DFT results

[DFT-r2SCAN] MnAu6Ag2 [C2/m], (100) surface, 8.6 Å film: work function = 4.64 eV
[DFT-HSE06] TaWGe (10-10) surface [P-62m], thickness t = 18.3 Å (remark: doubtful: it includes the strain energy of another functional's geometry): surface energy = 2.67 J/m²
[MACE-MPA-0 (machine-learned potential)] W2Ru4IrPt [Amm2]: bulk modulus = 368 GPa
[DFT-HSE06] TaW2Mo [F-43m], (110) surface, 9.0 Å film: work function = 4.73 eV
[r²SCAN+rVV10] Hf2VS4Se2 [C2/m], sheet, 2 layers: work function = 6.09 eV
[DFT-r2SCAN] Ta6Nb (10-10) surface [R-3], thickness t = 10.6 Å: surface energy = 2.66 J/m²
[r²SCAN+D3(BJ)-ATM] Sn4PtS8Se2 [Cm], sheet, 2 layers: cleavage energy = 0.24 J/m²
[PET-OMAD-S (machine-learned potential)] SrCuS2 [Cmcm], (001) surface, 6.8 Å film: surface energy = 0.67 J/m²
[DFT-PBEsol] CsRbY2Se4 [P-6m2], neutral V(Y) defect, cell size N_atoms = 32 (remark: doubtful): net spin moment of the cell = 1.061 μB
[DFT (LDA)] Ca8As5S [I-4], neutral As vacancy (site 1 of 2), 28-atom cell: density of states within about 0.4 eV of the Fermi level = 0.102 states/eV per atom
[SevenNet-0 (machine-learned potential)] Mg2Pt [I4/mcm], Mn substituting for Mg, 1 in 16: substitution energy = 1.00 eV
[DFT-r2SCAN] Ta5Nb2 [I4/mmm]: volume = 18.0 Å³ per atom
[RS-DDH] α-Ga2O3 [R-3c]: theoretical widest gap near the Fermi level = 5.335 eV, theoretical gap between filled and empty levels = 5.335 eV [expt.: band gap 5.1 eV (α, corundum)]
[r²SCAN+D4] AuAs2F12 [P-1], Cl(F) defect (site 5 of 6), 1 in every 24 substituted: density of states within about 0.4 eV of the Fermi level = 0.153 states/eV per atom
[r²SCAN+rVV10+SOC] Mo2Re2S5Te2Se [Pm]: density of states within about 0.4 eV of the Fermi level = 0.382 states/eV per atom
[r²SCAN+D3(BJ)] La6SbAs2Br6 [P-31m]: volume = 33.2 Å³ per atom